Computed values

## amorphous SiO2 film surface with an areal OH density of 4.1/nm², ZrCl4 adsorbed, surface cell area 1.45 nm², p = 10 Pa
transition-state theory on HSE06-D3(BJ)//r2SCAN+rVV10 results
remark: not checked against measurements; one patch of a glass that a learned potential made; the slab has a lower form
log10 of the equilibrium fractional coverage by the intact molecule at 250 °C, ignoring reactions: -1.3